Calculated properties

Q: What does r2SCAN+rVV10 give for Cs3In2Cl9 (space group R-3c)?
A: The root-mean-square displacement of cesium along the c axis at 298 K is 0.173 Å, the rms vibrational amplitude of cesium in a direction perpendicular to c at 298 K is 0.155 Å, the root-mean-square displacement of indium along the c axis at 298 K is 0.133 Å, the rms vibrational amplitude of indium in a direction perpendicular to c at 298 K is 0.127 Å, the root-mean-square displacement of chlorine along the c axis at 298 K is 0.158 Å and the rms vibrational amplitude of chlorine in a direction perpendicular to c at 298 K is 0.150 Å.

Task: estimate the r2SCAN+rVV10 result for KFeSe2 (space group C2/c).
Answer: Se a-axis RMS displacement at 298 K 0.144 Å, root-mean-square displacement of selenium atoms along b at 298 K 0.144 Å and root-mean-square displacement of selenium along the c axis at 298 K 0.122 Å

Task: estimate the r2SCAN+rVV10 result for Sr4BiNTe (space group I4mm).
Answer: root-mean-square displacement of tellurium along the c axis at 298 K 0.098 Å and rms vibrational amplitude of tellurium in a direction perpendicular to c at 298 K 0.112 Å

Q: What does r2SCAN+rVV10 give for Cu3NbTe2Se2 (space group Cmm2)?
A: The Cu a-axis RMS displacement at 298 K is 0.114 Å, the root-mean-square displacement of copper atoms along b at 298 K is 0.119 Å, the root-mean-square displacement of copper along the c axis at 298 K is 0.117 Å, the Nb a-axis RMS displacement at 298 K is 0.079 Å, the root-mean-square displacement of niobium atoms along b at 298 K is 0.083 Å and the root-mean-square displacement of niobium along the c axis at 298 K is 0.082 Å.

Task: estimate the r2SCAN+U result for La2CuFeO6 (space group R-3).
Answer: root-mean-square displacement of lanthanum along the c axis at 298 K 0.078 Å, rms vibrational amplitude of lanthanum in a direction perpendicular to c at 298 K 0.072 Å, root-mean-square displacement of copper along the c axis at 298 K 0.057 Å, rms vibrational amplitude of copper in a direction perpendicular to c at 298 K 0.056 Å, root-mean-square displacement of iron along the c axis at 298 K 0.059 Å and rms vibrational amplitude of iron in a direction perpendicular to c at 298 K 0.059 Å

Task: estimate the r²SCAN result for EuCrTeO6 (space group P-31c).
Answer: root-mean-square displacement of europium along the c axis at 298 K 0.065 Å, rms vibrational amplitude of europium in a direction perpendicular to c at 298 K 0.078 Å, root-mean-square displacement of chromium along the c axis at 298 K 0.073 Å, rms vibrational amplitude of chromium in a direction perpendicular to c at 298 K 0.060 Å, root-mean-square displacement of tellurium along the c axis at 298 K 0.066 Å and rms vibrational amplitude of tellurium in a direction perpendicular to c at 298 K 0.056 Å

Task: estimate the r²SCAN result for huntite-type DyAl3(BO3)4.
Answer: root-mean-square displacement of dysprosium along the c axis at 298 K 0.070 Å, rms vibrational amplitude of dysprosium in a direction perpendicular to c at 298 K 0.072 Å, root-mean-square displacement of aluminum along the c axis at 298 K 0.061 Å, rms vibrational amplitude of aluminum in a direction perpendicular to c at 298 K 0.057 Å, root-mean-square displacement of boron along the c axis at 298 K 0.070 Å and rms vibrational amplitude of boron in a direction perpendicular to c at 298 K 0.059 Å

Q: What does r²SCAN give for MnPt4 (space group I4/m)?
A: The root-mean-square displacement of manganese along the c axis at 298 K is 0.077 Å, the rms vibrational amplitude of manganese in a direction perpendicular to c at 298 K is 0.075 Å, the root-mean-square displacement of platinum along the c axis at 298 K is 0.067 Å and the rms vibrational amplitude of platinum in a direction perpendicular to c at 298 K is 0.069 Å.

Q: What does r2SCAN+rVV10 give for BaLaCuTe3 (space group P2_1/m)?
A: The Cu a-axis RMS displacement at 298 K is 0.200 Å, the root-mean-square displacement of copper atoms along b at 298 K is 0.270 Å, the root-mean-square displacement of copper along the c axis at 298 K is 0.151 Å, the Te a-axis RMS displacement at 298 K is 0.144 Å, the root-mean-square displacement of tellurium atoms along b at 298 K is 0.116 Å and the root-mean-square displacement of tellurium along the c axis at 298 K is 0.115 Å.

Q: What does r2SCAN+rVV10 give for ScPSe2S2 (space group P-1)?
A: The Se a-axis RMS displacement at 298 K is 0.107 Å, the root-mean-square displacement of selenium atoms along b at 298 K is 0.131 Å, the root-mean-square displacement of selenium along the c axis at 298 K is 0.139 Å, the S a-axis RMS displacement at 298 K is 0.113 Å, the root-mean-square displacement of sulfur atoms along b at 298 K is 0.116 Å and the root-mean-square displacement of sulfur along the c axis at 298 K is 0.128 Å.

Q: What does r2SCAN+rVV10 give for Ba2ZrTe2S2 (space group I4/mmm)?
A: The root-mean-square displacement of barium along the c axis at 298 K is 0.107 Å, the rms vibrational amplitude of barium in a direction perpendicular to c at 298 K is 0.113 Å, the root-mean-square displacement of zirconium along the c axis at 298 K is 0.106 Å, the rms vibrational amplitude of zirconium in a direction perpendicular to c at 298 K is 0.082 Å, the root-mean-square displacement of tellurium along the c axis at 298 K is 0.088 Å and the rms vibrational amplitude of tellurium in a direction perpendicular to c at 298 K is 0.119 Å.

Q: What does r²SCAN give for Er2Cu(SO4)2(TeO3)2 (space group P-1)?
A: The Te a-axis RMS displacement at 298 K is 0.071 Å, the root-mean-square displacement of tellurium atoms along b at 298 K is 0.080 Å, the root-mean-square displacement of tellurium along the c axis at 298 K is 0.078 Å, the S a-axis RMS displacement at 298 K is 0.083 Å, the root-mean-square displacement of sulfur atoms along b at 298 K is 0.077 Å and the root-mean-square displacement of sulfur along the c axis at 298 K is 0.077 Å.